Ca2HfTiO6 (I4/m) (+2.4% uniaxial strain along [100]) was studied in GW (G0W0 from r2SCAN), where its calculated minimum direct band gap equals 4.777 eV.
Sn4Ge2Se3Te3 (P2/m, No. 10) (at 1 GPa) was studied in r2SCAN meta-GGA, where its cell volume per atom equals 27.3 Å³ per atom.
Mg2SnSe4 (Fd-3m, No. 227) was studied in LAK, where its cell volume per atom equals 25.4 Å³ per atom.
SiO2 (P212121, No. 19) was studied in BEEF-vdW, where its electron band mass equals 0.54 m₀. In experiments on SiO2 (amorphous), the electron mass is 0.5 m_e (film, tunnelling effective mass, thermally grown thin oxide, Fowler-Nordheim tunnelling).